With r2SCAN+rVV10, we obtain for a two-dimensional crystal of rhombohedral CaGe2As2 [R-3m, No. 166] (1 layer thick) an EA of 3.65 eV. Calculations on tetragonal TiFePt2 [I4/mmm, No. 139] with DFT (PBEsol) yield a volume of 14.0 Å³/atom. With DFT (PBEsol), we obtain for orthorhombic Ti4AlCNO [Imm2, No. 44] a volume of 11.4 Å³/atom. With DFT-LDA, we obtain for tetragonal Ti2RhPtCuAgAl2 [I-4, No. 82] (remark: doubtful: it includes the strain energy of another functional's geometry) an E_form of -0.61 eV atom⁻¹. Calculations on tetragonal Sr2Sb2Te(101) [I4/mmm, No. 139] (16.6-Å-thick slab) with MS0 yield a workfunction of 2.67 eV. With DFT (PBEsol), we obtain for a neutral Li interstitial in InAl3As4 [I212121] (32-atom cell, from the pure elements) an energy of formation of 0.19 eV. Calculations on B1 CdO(001) (21.2-Å-thick slab) with r2SCAN+D4 yield an EA of 4.84 eV. With DFT (PBEsol), we obtain for a neutral missing Zn atom in hexagonal Fe4ZnGaC2 [P-6m2, No. 187] (supercell of 32 atoms) a mean density of states in a window of roughly ±0.4 eV centred on EF of 0.735 states/eV per atom, a spin polarization ratio near the Fermi energy of -51.01 %, a cell spin magnetic moment of 20.07 Bohr magnetons and a largest single-site spin moment (m_max) of 1.424 Bohr magnetons.